Calculated properties

Sr2Al3Ga5S14 in P1 / r²SCAN+rVV10 / enthalpy of mixing ΔH_mix from the C2/c end members SrGa4S7 and SrAl4S7 0.678 meV per atom